First-principles data

LuScFe4C4 (F222) by DFT-r2SCAN => volume per atom 10.5 Å^3/atom
Zr2NiPt (Pmc21) by SG4 => volume per atom 17.6 Å^3/atom